DFT results

## Hf0.5Zr0.5O2:Mg (Pca2₁, 3.12% cation-site substitution, 1.56% of O sites vacant for charge balance), coherent with the (001) plane of the polar phase at +1% biaxial strain, in its own most stable orientation, one SQS supercell (Zr16Hf15MgO63)
DFT (PBEsol) results
remark: not checked against measurements
minimum pseudocubic lattice parameter: 5.009 angstrom
intermediate pseudocubic lattice parameter: 5.083 angstrom
longest cell edge in the pseudocubic setting: 5.286 angstrom

## bare GaN(10-10), ordered monolayer of the phosphonic acid C7H9O3P (R-PO(OH)2 → RPO3H* + H*, R = benzyl, H* on a surface anion), 4.06 molecules per nm², 2 per cell
rev-vdW-DF2 results
remark: this kind of calculation missed its lab check; such tilts were far too large; protons moved, so the layer isn't quite the equation's product
average angle between the molecular tails and the surface normal: 35.5 °